LAK on r2SCAN geometries predicts that an In atom (bonded to 5 O at 2.09 to 2.17 Å) in low-density amorphous structure of InGaZnO₄ at 5.24 grams per cubic centimetre (sample 6, generated by quenching, no defect introduced) (remark: such values missed their lab check, which had only other elements; a learned potential made the glass) has an indium-115 quadrupolar coupling C_Q of -122 MHz.